We ran PBEsol+DMFT on nickel germanate (Ni₂GeO₄) (Fd-3m, #227) (-1% isotropic strain within the (001) plane) and found that its max. long-lived d moment (PM state) is 1.871 Bohr magnetons and its instantaneous d-shell moment (maximum over sites) is 1.905 Bohr magnetons.
When GaCo₂Sc₃ (P4/mmm, #123) is calculated with PBEsol+DMFT, the max. long-lived d moment (PM state) is 0.365 Bohr magnetons, the instantaneous d-shell moment (maximum over sites) is 1.465 Bohr magnetons and the effective mass enhancement is 1.607.
When B2 rhodium aluminide (Pm-3m, #221) (under uniaxial strain of -1% in the [110] direction) is calculated with PBEsol+DMFT, the max. long-lived d moment (PM state) is 0.023 Bohr magnetons, the instantaneous d-shell moment (maximum over sites) is 1.119 Bohr magnetons and the effective mass enhancement is 1.072.
When Ni2AgIn3 (Cmmm) is calculated with PBEsol+DMFT, the max. long-lived d moment (PM state) is 0.064 Bohr magnetons, the instantaneous d-shell moment (maximum over sites) is 0.960 Bohr magnetons and the effective mass enhancement is 1.215.
We ran PBEsol+DMFT on PbRuTeO6 (P312) (at 2.5 GPa) and found that its max. long-lived d moment (PM state) is 1.673 Bohr magnetons and its instantaneous d-shell moment (maximum over sites) is 2.043 Bohr magnetons.
When Y2PdAg (P4/mmm) (-1% biaxial strain in the (110) plane) is calculated with PBEsol+DMFT, the max. long-lived d moment (PM state) is 0.000 Bohr magnetons, the instantaneous d-shell moment (maximum over sites) is 0.748 Bohr magnetons and the effective mass enhancement is 1.004.
We ran PBEsol+DMFT on β-titanium and found that its max. long-lived d moment (PM state) is 0.335 Bohr magnetons, its instantaneous d-shell moment (maximum over sites) is 1.717 Bohr magnetons and its effective mass enhancement is 1.298.
We ran PBEsol+DMFT on ZrPd2In (Fm-3m) and found that its max. long-lived d moment (PM state) is 0.023 Bohr magnetons, its instantaneous d-shell moment (maximum over sites) is 0.757 Bohr magnetons and its effective mass enhancement is 1.016.
We ran PBEsol+DMFT on Fe₂InCu₃S₆ (C2, #5) (remark: not the ground state) and found that its max. long-lived d moment (PM state) is 2.878 Bohr magnetons and its instantaneous d-shell moment (maximum over sites) is 3.064 Bohr magnetons.
When NiPtCoMn (Pmmm, #47) (+1.5% isotropic strain within the (001) plane) is calculated with PBEsol+DMFT, the max. long-lived d moment (PM state) is 3.735 Bohr magnetons and the instantaneous d-shell moment (maximum over sites) is 3.867 Bohr magnetons.
When InRh₂Ta₂ (I4/mmm, #139) is calculated with PBEsol+DMFT, the max. long-lived d moment (PM state) is 0.093 Bohr magnetons, the instantaneous d-shell moment (maximum over sites) is 1.215 Bohr magnetons and the effective mass enhancement is 1.082.
We ran PBEsol+DMFT on HgRh₂Nb (Fmmm, #69) and found that its max. long-lived d moment (PM state) is 0.067 Bohr magnetons, its instantaneous d-shell moment (maximum over sites) is 1.715 Bohr magnetons and its effective mass enhancement is 1.128.